Q: What does r2SCAN+rVV10 give for thallium(I) arsenate (space group P6$_{3}$)?
A: The crystallographic density D$_{x}$ is 7.93 g cm⁻³, the E$_{hull}$ (compound itself excluded from the hull) is -80 meV per atom and the E$_{coh}$ is 3.89 eV atom⁻¹.

Task: estimate the r2SCAN+rVV10 result for BaZnAsF (space group P4/nmm).
Answer: crystallographic density D$_{x}$ 5.85 g cm⁻³, E$_{hull}$ (compound itself excluded from the hull) -30 meV per atom and E$_{coh}$ 4.11 eV atom⁻¹